Simulation summary

Formula & Functional & Remark & Result \\
\hline
a-SiO2/largely crystalline HfO2 with a mixed CO_x–LaO_x layer (75% C, 25% La) & r²SCAN with HSE06's opening & a learned potential made the glass & calculated slab gap 4.748 eV \\
film of ZrRu(111) on rhombohedral Al2O3(0001) & r²SCAN+rVV10 & this method failed a lab check: work of separation & work of separation 3.50 J/m² \\
ZrO2–crystalline HfYN2 interface, interfacial oxygen 7 nm⁻² & DFT (r2SCAN) & a learned potential made the glass; this method failed its lab check & effective work function 5.635 eV \\
Al2O3–IrSc interface & DFT (r2SCAN) & a learned potential made the glass & work function of the parted electrode 2.998 eV; unrelaxed work of separation 3.156 J/m² \\
film of ZnSnAs2(110) on CdGeAs2(110) & r²SCAN+rVV10 & - & work of separation 1.49 J/m²; shortest distance across 2.45 Å; interface dipole 0.04 eV \\
FeB on ZnO(000-1) & r²SCAN with HSE06 band edges & this method failed its lab check & electron barrier 0.09 eV; hole barrier 2.41 eV \\
SnO2(100) deposited on SrTe(100) & r²SCAN+rVV10 with HSE06 band edges & - & valence offset (film less substrate) -2.71 eV; conduction offset (film less substrate) -2.05 eV \\
P4/mmm CoPt(101) on I4/mmm Li2CN2(101) & r²SCAN+rVV10 & this method failed a lab check: work of separation & work of separation 0.73 J/m² \\